First-principles data

| Compound | Space group | Functional | Calculated band gap [eV] | experiment |
|---|---|---|---|---|
| Ca3Mg2As2Te2 | R-3m | r²SCAN+rVV10 | 1.71 | - |
| Pb17BiTi6O36 | Cm | DFT-HSE06 | 1.56 | - |
| spinel disodium tungstate | - | G0W0 with spin-orbit coupling | 7.85 | - |
| SbB4As3O16 | P-4 | DFT-r2SCAN | 4.29 | - |
| YTa3N6 | P2_1/m | DFT-HSE06 | 0.97 | - |
| Ga2S3 | Cmc21 | DFT-r2SCAN | 2.72 | Ga2S3 (α): band gap = 3.42 eV (77 K, transmission and reflectivity) |
| Rb2CdSn2S4 | Iba2 | DFT-r2SCAN | 1.40 | - |
| La3Fe5O12 | Ia-3d | r²SCAN+U | 2.29 | - |